Simulation summary

Task: estimate the r²SCAN+rVV10 result for Al on W's site in free-standing monolayer 2H-WSe2 (remark: such values missed their lab check).
Answer: trap level Et − Ev (2-/-) 1.80 eV, trap depth Ec − Et (2-/-) -0.10 eV and ε(-1/-2) − E_vac -3.55 eV

Q: What does r²SCAN with HSE06 band edges give for a Ta_Al center in sapphire (aluminium oxide) (remark: spin-orbit coupling matters here, and is left out; less sure for a partly filled d or f shell; a charge may not be stable; the host's gap may be too narrow)?
A: The trap level Et − Ev (2-/-) is 7.86 eV and the trap depth Ec − Et (2-/-) is 0.25 eV.

Q: What does hybrid DFT (HSE06) give for Ni adatom on a freestanding 1T-phase SnS2 monolayer (remark: such values missed their lab check)?
A: The trap level Et − Ev (0/+) is 1.62 eV, the trap depth Ec − Et (0/+) is 0.90 eV, the ε(+1/0) − E_vac is -5.82 eV, the trap level Et − Ev (-/0) is 2.70 eV, the trap depth Ec − Et (-/0) is -0.17 eV and the ε(0/-1) − E_vac is -4.75 eV.

Q: What does HSEsol give for F_O-Va_Mg in MgO (magnesium monoxide) (ground-state configuration in each charge state) (remark: not checked against measurements)?
A: The trap level Et − Ev (0/+) is 0.25 eV, the pressure derivative of the (+1/0) level position above the valence-band maximum is -3 meV/GPa and the pressure dependence of the (+1/0) level depth below EC, d(EC − ET)/dP is 66 meV/GPa.

Q: What does G0W0@r²SCAN + r²SCAN relaxation energies give for a Mo_Ge center in hexagonal germanium oxide (remark: less sure for a partly filled d or f shell; the host's gap may be too narrow; not converged with the cell's size; not checked against measurements)?
A: The trap level Et − Ev (+/2+) is 3.25 eV.

Q: What does r²SCAN+rVV10 + SOC give for an adatom of Au on free-standing monolayer WS2 (2H) under 2% biaxial compression (remark: such values missed their lab check)?
A: The trap level Et − Ev (0/+) is -0.07 eV, the trap depth Ec − Et (0/+) is 1.83 eV, the ε(+1/0) − E_vac is -5.73 eV, the trap level Et − Ev (-/0) is 1.66 eV, the trap depth Ec − Et (-/0) is 0.10 eV and the ε(0/-1) − E_vac is -3.99 eV.

Q: What does hybrid DFT (HSE06) give for a Ni_Al center in ordered In0.125Al0.875N (Cm, monoclinic) (ordered-alloy cell, site 2a, N coordination number 4, mean interatomic distance to these N atoms 1.91 Å) (remark: less sure for a partly filled d or f shell; the host's gap may be too narrow; this method missed its lab check)?
A: The trap level Et − Ev (0/+) is 0.13 eV, the trap depth Ec − Et (0/+) is 4.42 eV, the trap level Et − Ev (-/0) is 1.85 eV and the trap depth Ec − Et (-/0) is 2.70 eV.

Task: estimate the HISS result for H_i-N_i in monoclinic hafnium dioxide (P2_1/c, monoclinic) (spin-polarized, total moment 0 μB at charge state +2 and 1 μB at charge state +1, not the lowest-energy structure but a metastable one at charge state +2) (remark: one charge is never the lowest (negative U); this method missed its lab check).
Answer: trap level Et − Ev (+/2+) 2.71 eV and trap depth Ec − Et (+/2+) 3.87 eV

Task: estimate the HISS result for Mn_Ga-Va_Ga in GaN (gallium mononitride) (total magnetic moment 2 μB for q = -1 and 3 μB for q = -2) (remark: the spin is unsure; may be a broken-symmetry spin state; this method missed its lab check).
Answer: trap level Et − Ev (2-/-) 2.26 eV and trap depth Ec − Et (2-/-) 1.80 eV

Q: What does r²SCAN with HSE06 band edges give for a Ti_Si center in sinoite (disilicon dinitride oxide) (remark: less sure for a partly filled d or f shell; the host's gap may be too narrow; this method missed its lab check)?
A: The trap level Et − Ev (-/0) is 4.66 eV and the trap depth Ec − Et (-/0) is 1.95 eV.

Task: estimate the r²SCAN with HSE06 band edges result for Ge on Zn's site in zinc-blende ZnSe (F-43m) (remark: the host's gap may be too narrow).
Answer: trap level Et − Ev (+/2+) 0.94 eV, trap depth Ec − Et (+/2+) 1.48 eV, trap level Et − Ev (0/+) 1.27 eV and trap depth Ec − Et (0/+) 1.15 eV

Q: What does G0W0@r²SCAN + r²SCAN relaxation energies give for a Ni_La center in hexagonal lanthanum(III) oxide (remark: less sure for a partly filled d or f shell; r2SCAN misplaces the host's 4f levels; the host's gap may be too narrow; not converged with the cell's size; not checked against measurements)?
A: The trap level Et − Ev (3-/2-) is 4.45 eV.

Task: estimate the DFT (r2SCAN) result for In_Si-Si_i in Si (elemental silicon) (ground-state configuration in each charge state) (remark: one charge would lose its carrier to a band).
Answer: trap level Et − Ev (0/+) 0.78 eV, pressure derivative of the (+1/0) level position above the valence-band maximum -5 meV/GPa and pressure dependence of the (+1/0) level depth below EC, d(EC − ET)/dP -12 meV/GPa

Task: estimate the r²SCAN+rVV10 with HSE06 band edges result for an O_i center in ZnTe (zinc telluride) (remark: a lower state may be missing; spin-orbit coupling matters here, and is left out).
Answer: trap level Et − Ev (2-/0) 1.22 eV and trap depth Ec − Et (2-/0) 1.10 eV

Task: estimate the r²SCAN+rVV10 with HSE06 band edges result for a Co_i center in GeAsSe (Pnna, orthorhombic) (remark: a lower state may be missing; less sure for a partly filled d or f shell).
Answer: trap level Et − Ev (+/2+) 0.57 eV and trap depth Ec − Et (+/2+) 1.70 eV

Q: What does hybrid DFT (HSE06) give for a Zn_i center in As2Se3 (arsenic(III) selenide) (C2/m, monoclinic) (remark: a lower state may be missing; this method missed its lab check)?
A: The trap level Et − Ev (0/2+) is 0.47 eV and the trap depth Ec − Et (0/2+) is 0.55 eV.

Q: What does DD-r²SCAN give for Ga on Si's site next to a vacancy of Si in zinc-blende SiGe (F-43m) (an ordered alloy, net spin 1 μB at charge 0 and 0 μB at charge -1) (remark: the same atoms are lower as another defect; the spin is unsure; may be a broken-symmetry spin state)?
A: The trap level Et − Ev (-/0) is 0.23 eV and the trap depth Ec − Et (-/0) is 0.87 eV.

Q: What does hybrid DFT (HSE06) give for substitutional defect Y_Te in an unsupported 2H-MoTe2 sheet one monolayer thick (remark: such values missed their lab check)?
A: The trap level Et − Ev (0/+) is 0.39 eV, the trap depth Ec − Et (0/+) is 1.18 eV, the ε(+1/0) − E_vac is -4.83 eV, the trap level Et − Ev (-/0) is 1.11 eV, the trap depth Ec − Et (-/0) is 0.46 eV and the ε(0/-1) − E_vac is -4.10 eV.

Q: What does DD-r²SCAN give for As on C's site next to a vacancy of C in C (Fd-3m) (in its lowest form at each charge)?
A: The trap level Et − Ev (-/0) is 1.45 eV, the pressure derivative of the (0/-1) level position above the valence-band maximum is -1 meV/GPa and the pressure dependence of the (0/-1) level depth below EC, d(EC − ET)/dP is 6 meV/GPa.

Q: What does hybrid DFT (HSE06) give for an In_Si center in beta-trisilicon tetranitride (remark: a lower state may be missing; the host's gap may be too narrow; not checked against measurements)?
A: The trap level Et − Ev (-/0) is 0.63 eV and the trap depth Ec − Et (-/0) is 5.13 eV.

Q: What does hybrid DFT (HSE06) give for a Ta_C center in 4H-carborundum (P6_3mc, hexagonal) (substitutional site 2a, coordination number 4 with Si ligands, mean bond length at the site 1.89 Å) (remark: spin-orbit coupling matters here, and is left out; less sure for a partly filled d or f shell; the host's gap may be too narrow)?
A: The trap level Et − Ev (2+/3+) is 0.40 eV, the trap depth Ec − Et (2+/3+) is 2.74 eV, the trap level Et − Ev (+/2+) is 1.28 eV, the trap depth Ec − Et (+/2+) is 1.86 eV, the trap level Et − Ev (0/+) is 2.43 eV and the trap depth Ec − Et (0/+) is 0.71 eV.

Q: What does r²SCAN with HSE06 band edges + a polaron self-interaction correction give for a Na_Al center in normal spinel magnesium aluminium oxide (remark: the host's gap may be too narrow)?
A: The trap level Et − Ev (2-/-) is 2.66 eV and the trap depth Ec − Et (2-/-) is 4.52 eV.

Task: estimate the hybrid DFT (HSE06) result for a Ti_i center in ordered Hf0.5Zr0.5O2 (P-1, triclinic) (ordered phase of the alloy) (remark: a lower state may be missing; less sure for a partly filled d or f shell; the host's gap may be too narrow; this method missed its lab check).
Answer: trap level Et − Ev (0/+) 4.83 eV and trap depth Ec − Et (0/+) 0.62 eV

Task: estimate the hybrid DFT (HSE06) result for Ti adsorbed on free-standing single-layer GaS (remark: such values missed their lab check).
Answer: trap level Et − Ev (+/2+) 0.66 eV, trap depth Ec − Et (+/2+) 2.58 eV, ε(+2/+1) − E_vac -6.12 eV, trap level Et − Ev (0/+) 1.65 eV, trap depth Ec − Et (0/+) 1.59 eV and ε(+1/0) − E_vac -5.13 eV